Calculated properties

[PBE0-D3(BJ)/SMD//B3LYP-D4] the aqueous cleavage of the Si-Si bond of SiH3-SiH3 (a cluster model of silicon) by water, 1 further explicit water, in pure water, direct path with no adduct (remark: this method missed its lab check): ΔG(separated reactants → reactant complex) at 25 °C = 19.4 kJ mol⁻¹, relative free energy of the transition state with respect to the separated reactants, Si-O forms, Si-Si breaks and H transfers, 25 °C = 152.2 kJ mol⁻¹, G(product complex) − G(separated reactants) at 25 °C = -39.4 kJ mol⁻¹
[ωB97M-V/SMD//B3LYP-D4] Ge–Ge bond scission in Ge(GeH3)2(OH)-GeH3 (Ge cluster model) by aqueous OH⁻ in the presence of N(CH3)4⁺, 3 further explicit waters, etchant at 1 mol/L, its parts already together, direct path with no adduct (remark: this method missed its lab check): ΔG(separated reactants → reactant complex) at 25 °C = 2.4 kJ mol⁻¹, Gibbs free energy of the intermediate (bond cleaved, new group on the central atom) relative to the separated reactants at 25 °C = 44.1 kJ mol⁻¹, ΔG‡(TS2, H transfer) measured from the separated reactants at 25 °C = 73.4 kJ mol⁻¹, G(product complex) − G(separated reactants) at 25 °C = 7.4 kJ mol⁻¹
[PBE0-D3(BJ)/SMD//B3LYP-D4] aqueous-phase reaction SiH3-SiH3 + HF2⁻ (Si–Si cleavage, Si cluster model), 4 further explicit waters, etchant at 1 mol/L, associative path (remark: this method missed its lab check): ΔG(separated reactants → reactant complex) at 25 °C = 27.7 kJ mol⁻¹, Gibbs energy of activation Δ‡G for TS1 measured from the isolated reactants (formation of the Si-F bond, 25 °C) = 71.6 kJ mol⁻¹, ΔG for forming the first intermediate, an adduct, from the separate reactants at 25 °C = 57.4 kJ mol⁻¹, Gibbs energy of the 2nd intermediate with respect to the infinitely separated reactants at 25 °C (bond ruptured, new group attached to the centre) = 90.6 kJ mol⁻¹, Gibbs free energy of TS3 (2 H transfers) relative to the separated reactants at 25 °C = 97.9 kJ mol⁻¹, G(product complex) − G(separated reactants) at 25 °C = -50.4 kJ mol⁻¹
[LC-ωPBE-D3(BJ)/SMD//B3LYP-D4] aqueous reaction SiF3-N(SiH3)2 + HF2⁻ (Si–N scission, SiN_x cluster model), 2 further explicit waters, etchant at 1 mol/L, associative path (remark: this method missed its lab check): ΔG(separated reactants → reactant complex) at 25 °C = 24.9 kJ mol⁻¹, ΔG‡(TS1) vs. separated reactants (Si–F formation + H transfer, 25 °C) = 27.3 kJ mol⁻¹, ΔG for forming the first intermediate, an adduct, from the separate reactants at 25 °C = -16.9 kJ mol⁻¹, relative Gibbs energy of TS2 (Si-F formation and H transfer, 25 °C, separated reactants = 0) = 11.5 kJ mol⁻¹, Gibbs free energy change from the separated reactants to the second intermediate, an adduct, at 25 °C = 7.1 kJ mol⁻¹, Gibbs free energy of TS3 (2 H transfers) relative to the separated reactants at 25 °C = 21.4 kJ mol⁻¹
[LC-ωPBE-D3(BJ)/SMD//B3LYP-D4] aqueous-phase hydrolysis of the Al-N linkage by water in the AlCl2(H2O)-NHAl(OH)2(H2O) cluster representing AlN, 3 further explicit waters, in pure water, hydrolysis (remark: this method missed its lab check; includes the metal's uptake of water; the metal may hold too few waters; forms with a further bridge, which can be much lower, were left out): ΔG(separated reactants → reactant complex) at 25 °C = -19.8 kJ mol⁻¹, TS Gibbs energy relative to the separated reactants at 25 °C (Al-N breaks, H transfers) = 46.3 kJ mol⁻¹, G(product complex) − G(separated reactants) at 25 °C = -63.6 kJ mol⁻¹
[r2SCAN-D4/SMD//B3LYP-D4] aqueous cleavage of the Si-H bond of Si(OH)-H on an edge of a ten-atom cage cut from silicon and capped with H, as on a (100) face (a cluster model of silicon) by HF2⁻ with NH4⁺, 3 further explicit waters, etchant at 1 mol/L, its parts already together, direct path with no adduct (remark: this method missed its lab check): ΔG(separated reactants → reactant complex) at 25 °C = 19.9 kJ mol⁻¹, free energy change at 25 °C from the separate reactants to the transition state for Si-F bond making, Si-H bond breaking and 2 H transfers = 78.7 kJ mol⁻¹, G(product complex) − G(separated reactants) at 25 °C = -67.3 kJ mol⁻¹
[PBE0-D3(BJ)/SMD//B3LYP-D4] HF/H3PO4 attack on the Si–O bond of Si(NH2)3–OSiH3 (SiON cluster model) in water, 3 further explicit waters, etchant at 1 mol/L, its parts already together, associative path (remark: this method missed its lab check): ΔG(separated reactants → reactant complex) at 25 °C = -17.2 kJ mol⁻¹, ΔG‡(TS1) vs. separated reactants (Si–F formation + H transfer, 25 °C) = -6.2 kJ mol⁻¹, ΔG for forming the first intermediate, an adduct, from the separate reactants at 25 °C = -64.0 kJ mol⁻¹, ΔG‡(TS2, H transfer) measured from the separated reactants at 25 °C = -64.8 kJ mol⁻¹, Gibbs free energy change from the separated reactants to the second intermediate, an adduct, at 25 °C = -83.7 kJ mol⁻¹, ΔG(separated reactants → adduct IM3) at 25 °C = -61.1 kJ mol⁻¹
[ωB97M-V/C-PCM//B3LYP-D4] aqueous oxidation of the Si-H bond of Si(OSiH3)(SiH3)2-H (a cluster model of silicon's native oxide) by H2O2 with NH3, 3 further explicit waters, etchant at 1 mol/L, its parts already together, multistep oxidation (remark: this method missed its lab check): ΔG(separated reactants → reactant complex) at 25 °C = 38.9 kJ mol⁻¹, ΔG‡(TS1) vs. separated reactants (Si–O formation + H transfer, 25 °C) = 37.9 kJ mol⁻¹, free energy of the adduct intermediate relative to the isolated reactants at 25 °C = 31.5 kJ mol⁻¹, G(product complex) − G(separated reactants) at 25 °C = -412.7 kJ mol⁻¹
[ωB97M-V/SMD//B3LYP-D4] Si-Si scission by F⁻(aq) (Si model cluster: SiH(SiH3)2-SiH3), 3 further explicit waters, etchant at 1 mol/L, associative path (remark: this method missed its lab check): ΔG(separated reactants → reactant complex) at 25 °C = 28.9 kJ mol⁻¹, ΔG for forming the first intermediate, an adduct, from the separate reactants at 25 °C = 57.6 kJ mol⁻¹, Gibbs energy of the 2nd intermediate with respect to the infinitely separated reactants at 25 °C (bond ruptured, new group attached to the centre) = 105.3 kJ mol⁻¹, Gibbs free energy change from the separate reactants to transition state 3 (forming the Si–O bond and transferring H) at 25 °C = 109.8 kJ mol⁻¹, G(product complex) − G(separated reactants) at 25 °C = -15.6 kJ mol⁻¹
[DLPNO-CCSD(T)/CBS//B3LYP-D4 plus ωB97M-V/SMD solvation] aqueous cleavage of the Si-Si bond of SiH2-SiH2 in the ring SiH2(SiH2)4 (a cluster model of amorphous silicon) by water, 3 further explicit waters, in pure water, direct path with no adduct (remark: this method missed its lab check): ΔG(separated reactants → reactant complex) at 25 °C = 25.6 kJ mol⁻¹, ΔG_TS1 relative to infinitely separated reactants (Si-O made, Si-Si broken, 2 H transferred), 25 °C = 136.1 kJ mol⁻¹, Gibbs free energy of the intermediate (bond cleaved, new group on the central atom) relative to the separated reactants at 25 °C = 114.7 kJ mol⁻¹, G(TS2, 2 H transfers) − G(separated reactants) at 25 °C = 116.7 kJ mol⁻¹, G(product complex) − G(separated reactants) at 25 °C = -44.3 kJ mol⁻¹
[ωB97M-V/C-PCM//B3LYP-D4] breaking of the Si-N bond by F⁻(aq) in silicon nitride modeled as the cluster Si(NH2)2(OH)-NHSiH3, 1 further explicit water, etchant at 1 mol/L, associative path (remark: this method missed its lab check; with so few waters the separated reactants lie too high, so the etchant seems too reactive): ΔG(separated reactants → reactant complex) at 25 °C = -0.2 kJ mol⁻¹, Gibbs energy of activation Δ‡G for TS1 measured from the isolated reactants (formation of the Si-F bond, 25 °C) = 24.4 kJ mol⁻¹, ΔG for forming the first intermediate, an adduct, from the separate reactants at 25 °C = 9.2 kJ mol⁻¹, ΔG‡(TS2, H transfer) measured from the separated reactants at 25 °C = 52.9 kJ mol⁻¹, Gibbs free energy change from the separated reactants to the second intermediate, an adduct, at 25 °C = 57.0 kJ mol⁻¹, G(product complex) − G(separated reactants) at 25 °C = 1.9 kJ mol⁻¹
[ωB97M-V/SMD//B3LYP-D4] aqueous-phase hydrolysis of the Ti-O linkage by water in the Ti(OH)3-OTi(OH)3 cluster representing TiO2, 2 further explicit waters, in pure water, hydrolysis (remark: this method missed its lab check; includes the metal's uptake of water; the metal may hold too few waters; forms with a further bridge, which can be much lower, were left out): ΔG(separated reactants → reactant complex) at 25 °C = 4.1 kJ mol⁻¹, free energy barrier to Ti–O bond breaking measured from the isolated reactants at 25 °C = 40.9 kJ mol⁻¹, G(product complex) − G(separated reactants) at 25 °C = 32.3 kJ mol⁻¹
[r2SCAN-D4/SMD//B3LYP-D4] reaction of the SiGe oxide model cluster Ge(OH)F2-OSiH3 with HF and H3O⁺ in water that breaks the Ge–O bond, 3 further explicit waters, etchant at 1 mol/L, its parts already together, associative path (remark: this method missed its lab check): ΔG(separated reactants → reactant complex) at 25 °C = 27.2 kJ mol⁻¹, ΔG for forming the first intermediate, an adduct, from the separate reactants at 25 °C = 0.0 kJ mol⁻¹, relative Gibbs energy of TS2 (Ge-O formation and H transfer, 25 °C, separated reactants = 0) = 19.4 kJ mol⁻¹, Gibbs free energy change from the separated reactants to the second intermediate, an adduct, at 25 °C = -17.9 kJ mol⁻¹, ΔG(separated reactants → adduct IM3) at 25 °C = -8.0 kJ mol⁻¹, ΔG_TS4 relative to the sum of the isolated reactants (Ge-O scission, T = 25 °C) = 25.4 kJ mol⁻¹
[LC-ωPBE-D3(BJ)/SMD//B3LYP-D4] aqueous Si-Si bond oxidation by H2O2 with added HF in the SiH2(OH)-SiH3 cluster used to model silicon, 3 further explicit waters, etchant at 1 mol/L, its parts already together, multistep oxidation (remark: this method missed its lab check): ΔG(separated reactants → reactant complex) at 25 °C = 16.4 kJ mol⁻¹, ΔG‡(TS1) relative to separated reactants (Si–O formation + 5 H transfers, 25 °C) = 58.1 kJ mol⁻¹, free energy of the adduct intermediate relative to the isolated reactants at 25 °C = 39.4 kJ mol⁻¹, relative free energy ΔG of transition state 2 (2 H transfers accompanying Si–O formation and rupture of Si–Si and O–O) at 25 °C with the separated reactants taken as zero = 117.9 kJ mol⁻¹, G(product complex) − G(separated reactants) at 25 °C = -509.6 kJ mol⁻¹
[ωB97M-V/C-PCM//B3LYP-D4] aqueous cleavage of the Si-Si bond of SiF3-SiH2BH3⁻ (a cluster model of boron-doped silicon) by water, 3 further explicit waters, in pure water, associative path (remark: this method missed its lab check): ΔG(separated reactants → reactant complex) at 25 °C = 26.1 kJ mol⁻¹, ΔG‡(TS1) relative to separated reactants (Si–O formation + 2 H transfers, 25 °C) = 75.2 kJ mol⁻¹, free energy of the adduct intermediate relative to the isolated reactants at 25 °C = 57.5 kJ mol⁻¹, ΔG(separated reactants → TS2) at 25 °C (H transfer with Si–Si bond breaking) = 150.0 kJ mol⁻¹, G(product complex) − G(separated reactants) at 25 °C = -73.7 kJ mol⁻¹
[ωB97M-V/SMD//B3LYP-D4] cleavage of the Si–O bond by H3PO4 in water for the SiF3-OSi(OH)3 cluster model of SiO2, no further explicit waters, etchant at 1 mol/L, associative path (remark: this method missed its lab check): ΔG(separated reactants → reactant complex) at 25 °C = 9.3 kJ mol⁻¹, Gibbs energy of activation Δ‡G for TS1 measured from the isolated reactants (formation of the Si-O bond, 25 °C) = 16.4 kJ mol⁻¹, ΔG for forming the first intermediate, an adduct, from the separate reactants at 25 °C = 10.4 kJ mol⁻¹, Gibbs free energy change from the separated reactants to the second intermediate, an adduct, at 25 °C = 45.8 kJ mol⁻¹, Gibbs free energy of TS3 (Si-O bond cleavage) relative to the separated reactants at 25 °C = 56.2 kJ mol⁻¹, G(product complex) − G(separated reactants) at 25 °C = 36.4 kJ mol⁻¹
[ωB97M-V/SMD//B3LYP-D4] the aqueous cleavage of the Si-C bond of Si(OH)3-CH3 (a cluster model of a low-k organosilicate) by OH⁻, 1 further explicit water, etchant at 1 mol/L, associative path (remark: this method missed its lab check; with so few waters the separated reactants lie too high, so the etchant seems too reactive): ΔG(separated reactants → reactant complex) at 25 °C = -14.9 kJ mol⁻¹, ΔG‡(TS1) vs. separated reactants (Si–O formation + H transfer, 25 °C) = 32.5 kJ mol⁻¹, free energy of the adduct intermediate relative to the isolated reactants at 25 °C = 10.1 kJ mol⁻¹, G_rel of TS2 (Si–C scission + 2 H transfers, 25 °C, zero at isolated reactants) = 94.5 kJ mol⁻¹, G(product complex) − G(separated reactants) at 25 °C = -114.4 kJ mol⁻¹
[PBE0-D3(BJ)/SMD//B3LYP-D4] aqueous-phase reaction of OH⁻ with the hydrogen-terminated Si10 cage that cleaves the SiH-Si bond at a corner representing the (111) surface, 3 further explicit waters, etchant at 1 mol/L, associative path (remark: this method missed its lab check): ΔG(separated reactants → reactant complex) at 25 °C = 29.2 kJ mol⁻¹, Gibbs energy of activation Δ‡G for TS1 measured from the isolated reactants (formation of the Si-O bond, 25 °C) = 60.0 kJ mol⁻¹, ΔG for forming the first intermediate, an adduct, from the separate reactants at 25 °C = 35.0 kJ mol⁻¹, Gibbs energy of the 2nd intermediate with respect to the infinitely separated reactants at 25 °C (bond ruptured, new group attached to the centre) = 32.1 kJ mol⁻¹, G(TS3, H transfer) − G(isolated reactants) at 25 °C = 58.7 kJ mol⁻¹, G(product complex) − G(separated reactants) at 25 °C = -27.0 kJ mol⁻¹
[DLPNO-CCSD(T)/CBS//B3LYP-D4 plus ωB97M-V/SMD solvation] the aqueous cleavage of the B-O bond of [BF3-OH]⁻ by HF with H3O⁺, 3 further explicit waters, etchant at 1 mol/L, its parts already together, direct path with no adduct (remark: this method missed its lab check): ΔG(separated reactants → reactant complex) at 25 °C = -10.2 kJ mol⁻¹
[LC-ωPBE-D3(BJ)/SMD//B3LYP-D4] Al–O bond-breaking step in the wet etching of Al2O3 (modeled by the Al(OH)2(H2O)-OAl(OH)2(H2O) cluster) by CH3COOH(aq), 3 further explicit waters, etchant at 1 mol/L, a path on which the metal first binds the new group (remark: this method missed its lab check; includes the metal's uptake of water; the metal may hold too few waters; forms with a further bridge, which can be much lower, were left out): ΔG(separated reactants → reactant complex) at 25 °C = -22.5 kJ mol⁻¹, Gibbs energy of activation Δ‡G for TS1 measured from the isolated reactants (formation of the Al-O bond, 25 °C) = -0.3 kJ mol⁻¹, G(intermediate) − G(separated reactants) at 25 °C (bond intact, new non-aqua ligand on the metal) = -41.2 kJ mol⁻¹, free energy of the second transition state (Al–O bond breaking) relative to the isolated reactants at 25 °C = 14.1 kJ mol⁻¹, G(product complex) − G(separated reactants) at 25 °C = -23.9 kJ mol⁻¹
[ωB97M-V/SMD//B3LYP-D4] cleavage of the B–O bond in the borosilicate glass model cluster B(OH)2-OSi(OH)3 by aqueous H3PO4, 6 further explicit waters, etchant at 1 mol/L, associative path (remark: this method missed its lab check): ΔG(separated reactants → reactant complex) at 25 °C = 9.6 kJ mol⁻¹, ΔG‡(TS1) vs. separated reactants (B–O formation + H transfer, 25 °C) = 36.1 kJ mol⁻¹, free energy of the adduct intermediate relative to the isolated reactants at 25 °C = 30.2 kJ mol⁻¹, free energy of the second transition state (B–O bond breaking and hydrogen transfer) with respect to the isolated reactants at 25 °C = 54.2 kJ mol⁻¹, G(product complex) − G(separated reactants) at 25 °C = 37.2 kJ mol⁻¹
[LC-ωPBE-D3(BJ)/SMD//B3LYP-D4] Si-O bond cleavage in the Si(OH)3-OC(O)CH3 cluster model of deposited SiO2 by HF in aqueous solution, 3 further explicit waters, etchant at 1 mol/L, associative path (remark: this method missed its lab check): ΔG(separated reactants → reactant complex) at 25 °C = 17.0 kJ mol⁻¹, ΔG‡(TS1) relative to separated reactants (Si–F formation + 2 H transfers, 25 °C) = 41.0 kJ mol⁻¹, ΔG for forming the first intermediate, an adduct, from the separate reactants at 25 °C = 12.8 kJ mol⁻¹, ΔG‡(TS2, H transfer) measured from the separated reactants at 25 °C = 9.4 kJ mol⁻¹, Gibbs free energy change from the separated reactants to the second intermediate, an adduct, at 25 °C = 8.9 kJ mol⁻¹, G(product complex) − G(separated reactants) at 25 °C = -21.4 kJ mol⁻¹
[LC-ωPBE-D3(BJ)/SMD//B3LYP-D4] cleavage of the Si–O bond by HF in water for the SiF3-OSiH3 cluster model of SiO2, no further explicit waters, etchant at 1 mol/L, associative path (remark: this method missed its lab check): ΔG(separated reactants → reactant complex) at 25 °C = 17.2 kJ mol⁻¹, ΔG‡(TS1) vs. separated reactants (Si–F formation + H transfer, 25 °C) = 102.2 kJ mol⁻¹, free energy of the adduct intermediate relative to the isolated reactants at 25 °C = 20.0 kJ mol⁻¹, G(product complex) − G(separated reactants) at 25 °C = 22.6 kJ mol⁻¹
[PBE0-D3(BJ)/SMD//B3LYP-D4] H3O⁺-assisted aqueous reaction of HF with the low-k SiOCH model cluster Si(OSiH3)2(CH3)-OSiH3 that breaks the Si–O bond, 3 further explicit waters, etchant at 1 mol/L, its parts already together, associative path (remark: this method missed its lab check): ΔG(separated reactants → reactant complex) at 25 °C = 27.7 kJ mol⁻¹, ΔG‡(TS1) relative to separated reactants (Si–F formation + 2 H transfers, 25 °C) = 90.3 kJ mol⁻¹, ΔG for forming the first intermediate, an adduct, from the separate reactants at 25 °C = 88.7 kJ mol⁻¹, Gibbs free energy change from the separated reactants to the second intermediate, an adduct, at 25 °C = 64.7 kJ mol⁻¹, G(product complex) − G(separated reactants) at 25 °C = 24.2 kJ mol⁻¹
[LC-ωPBE-D3(BJ)/SMD//B3LYP-D4] Si–O bond cleavage in Si(OSiH3)(OH)2-OSiH3 (a cluster model of SiO2) by OH⁻ in aqueous solution, 6 further explicit waters, etchant at 1 mol/L, associative path (remark: this method missed its lab check): ΔG(separated reactants → reactant complex) at 25 °C = -21.7 kJ mol⁻¹, ΔG‡(TS1) vs. separated reactants (Si–O formation + H transfer, 25 °C) = 46.7 kJ mol⁻¹, free energy of the adduct intermediate relative to the isolated reactants at 25 °C = 2.9 kJ mol⁻¹, free energy of the second transition state (Si–O bond breaking) relative to the isolated reactants at 25 °C = 33.6 kJ mol⁻¹, G(product complex) − G(separated reactants) at 25 °C = -14.0 kJ mol⁻¹
[PBE0-D3(BJ)/SMD//B3LYP-D4] hydrolysis of SiF3–N(CH3)2 (a cluster mimicking SiCN) at the Si–N bond promoted by H3PO4(aq), 3 further explicit waters, etchant at 1 mol/L, associative path (remark: this method missed its lab check): ΔG(separated reactants → reactant complex) at 25 °C = 22.2 kJ mol⁻¹, ΔG‡(TS1) vs. separated reactants (Si–O formation + H transfer, 25 °C) = 29.4 kJ mol⁻¹, ΔG for forming the first intermediate, an adduct, from the separate reactants at 25 °C = -47.0 kJ mol⁻¹, Gibbs energy of the Si–O bond-forming transition state (TS2) at 25 °C measured from the reactants at infinite separation = -14.2 kJ mol⁻¹, Gibbs free energy change from the separated reactants to the second intermediate, an adduct, at 25 °C = -57.8 kJ mol⁻¹, Gibbs free energy of the third transition state (Si–O cleavage with 2 H transfers) relative to the separated reactants at 25 °C = 1.0 kJ mol⁻¹
[ωB97M-V/SMD//B3LYP-D4] aqueous-phase hydrolysis of the Si-O linkage by H3O⁺ in the Si(OSiH3)(OH)2-OSiH3 cluster representing SiO2, 1 further explicit water, etchant at 1 mol/L, associative path (remark: this method missed its lab check; with so few waters the separated reactants lie too high, so the etchant seems too reactive): ΔG(separated reactants → reactant complex) at 25 °C = 26.7 kJ mol⁻¹, free energy of the adduct intermediate relative to the isolated reactants at 25 °C = 75.8 kJ mol⁻¹, free energy of the second transition state (Si–O bond breaking and hydrogen transfer) with respect to the isolated reactants at 25 °C = 78.8 kJ mol⁻¹, G(product complex) − G(separated reactants) at 25 °C = 51.9 kJ mol⁻¹
[ωB97M-V/SMD//B3LYP-D4] aqueous-phase Si–N bond cleavage by H2O in the silicon nitride model cluster Si(NH2)2(OH)-NHSiH3, no further explicit waters, etchant at 1 mol/L, associative path (remark: this method missed its lab check): ΔG(separated reactants → reactant complex) at 25 °C = 7.5 kJ mol⁻¹, ΔG‡(TS1) vs. separated reactants (Si–O formation + H transfer, 25 °C) = 95.1 kJ mol⁻¹, free energy of the adduct intermediate relative to the isolated reactants at 25 °C = -9.1 kJ mol⁻¹, free energy of the second transition state (Si–N bond breaking and hydrogen transfer) with respect to the isolated reactants at 25 °C = 91.8 kJ mol⁻¹, G(product complex) − G(separated reactants) at 25 °C = -20.3 kJ mol⁻¹
[ωB97M-V/C-PCM//B3LYP-D4] aqueous cleavage of the Si-O bond of Si-OH at a corner of the cube Si8O12, whose other corners bear H (a cluster model of SiO2) by H3PO4, 3 further explicit waters, etchant at 1 mol/L, associative path (remark: this method missed its lab check): ΔG(separated reactants → reactant complex) at 25 °C = 13.7 kJ mol⁻¹, Gibbs energy of activation Δ‡G for TS1 measured from the isolated reactants (formation of the Si-O bond, 25 °C) = 59.8 kJ mol⁻¹, ΔG for forming the first intermediate, an adduct, from the separate reactants at 25 °C = 55.1 kJ mol⁻¹, Gibbs free energy change from the separated reactants to the second intermediate, an adduct, at 25 °C = 68.3 kJ mol⁻¹, Gibbs free energy of TS3 (Si-O bond cleavage) relative to the separated reactants at 25 °C = 67.2 kJ mol⁻¹, G(product complex) − G(separated reactants) at 25 °C = 17.5 kJ mol⁻¹
[ωB97M-V/SMD//B3LYP-D4] the aqueous cleavage of the Si-H bond of SiH(OH)2-H by OH⁻, 3 further explicit waters, etchant at 1 mol/L, associative path (remark: this method missed its lab check): ΔG(separated reactants → reactant complex) at 25 °C = -6.6 kJ mol⁻¹, Gibbs energy of activation Δ‡G for TS1 measured from the isolated reactants (formation of the Si-O bond, 25 °C) = 39.2 kJ mol⁻¹, ΔG for forming the first intermediate, an adduct, from the separate reactants at 25 °C = 1.4 kJ mol⁻¹, free energy of the second transition state (Si–H bond breaking) relative to the isolated reactants at 25 °C = 31.4 kJ mol⁻¹, Gibbs energy of the 2nd intermediate with respect to the infinitely separated reactants at 25 °C (bond ruptured, new group attached to the centre) = -0.7 kJ mol⁻¹, G(TS3, H transfer) − G(isolated reactants) at 25 °C = 4.4 kJ mol⁻¹
[r2SCAN-D4/SMD//B3LYP-D4] aqueous Si-N bond scission in SiH(OH)2-NHSiH3 (a cluster representing silicon nitride) by HF in the presence of H3O⁺, 3 further explicit waters, etchant at 1 mol/L, its parts already together, associative path (remark: this method missed its lab check): ΔG(separated reactants → reactant complex) at 25 °C = 12.4 kJ mol⁻¹
[PBE0-D3(BJ)/SMD//B3LYP-D4] GeH2(OH)-SiH3 + NH4⁺/F⁻ (aqueous Ge–Si cleavage, SiGe cluster model), 3 further explicit waters, etchant at 1 mol/L, its parts already together, associative path (remark: this method missed its lab check): ΔG(separated reactants → reactant complex) at 25 °C = 20.7 kJ mol⁻¹, ΔG for forming the first intermediate, an adduct, from the separate reactants at 25 °C = 34.1 kJ mol⁻¹, Gibbs energy of the 2nd intermediate with respect to the infinitely separated reactants at 25 °C (bond ruptured, new group attached to the centre) = 130.1 kJ mol⁻¹, G(TS3, H transfer) − G(isolated reactants) at 25 °C = 131.1 kJ mol⁻¹, G(product complex) − G(separated reactants) at 25 °C = 36.4 kJ mol⁻¹